DFT results

Task: estimate the r²SCAN result for polar o-HfO2 co-doped on the cation sublattice with Al (12.5%) and Mo (6.25%) (stress-free, one quasi-random Hf26Al4Mo2O64 cell, single domain, axis 1 the long one and 3 along the polarization as counted from fluorite) (remark: not checked against measurements).
Answer: clamped-film piezoelectric coefficient d33,f along c -6.13 pm/V

Task: estimate the GGA-PBEsol result for zinc-doped ZrO2 in the polar Pca2_1 phase, Zn on 3.12% of cation sites with compensating V_O on 1.56% of O sites ((001) film at +2% biaxial strain, one quasi-random Zr31ZnO63 cell, single domain, axis 1 the long one and 3 along the polarization as counted from fluorite) (remark: not checked against measurements).
Answer: out-of-plane d33,f of a substrate-clamped film -6.06 pm/V